Computed values

## Be3CS [P3m1], -3.6% biaxial strain in the (0001) plane, other dimensions held
HSE06@PBE results
calculated Eg^dir: 2.764 eV

## Pb3HfZr2O9 [Cmmm]
PBE0@PBE results
calculated Eg^dir: 4.199 eV

## ordered MgS0.5Se0.5 [P-4m2], -1% uniaxial strain along [110]
PBE0@PBE results
calculated Eg^dir: 4.474 eV

## YbPbSe2 [R-3m]
TPSS results
remark: 4f levels left out
calculated Eg^dir: 1.327 eV

## ordered AlAs0.5Sb0.5 [P3m1]
HSE06@PBE results
calculated Eg^dir: 1.068 eV

## HfSi2O6 [C2]
revPBE results
calculated Eg^dir: 5.671 eV

## ordered In0.5Al0.5N [P3m1]
GW (G₀W₀@PBE) results
calculated Eg^dir: 2.023 eV
experimental value: In0.5Al0.5N (alloy, wurtzite, P63mc): optical gap 2.56 eV (film, sputtered on sapphire, degenerate n-type 10^20-10^21 cm-3, Burstein-Moss shifted)

## Al3BN4 [P3m1]
r2SCAN results
calculated Eg^dir: 4.903 eV

## sodium lutetium sulfide [R-3m], +1.5% uniaxial strain along [1-100]
HSE06@PBE results
calculated Eg^dir: 4.384 eV

## Ga6AlP2As5 [R3m], +2% uniaxial strain along [0001]
PBEsol results
calculated Eg^dir: 0.625 eV

## BaPbF2Br2 [R-3m]
PBE results
calculated Eg^dir: 2.781 eV

## ordered Sc0.5Al0.5N [P4/mmm]
HSE06 results
calculated Eg^dir: 1.867 eV